Calculated properties

film of Os(0001) on LaAlO<sub>3</sub>(10−10)
functional: r2SCAN+rVV10 with HSE06 band edges
electron injection barrier: 2.18 eV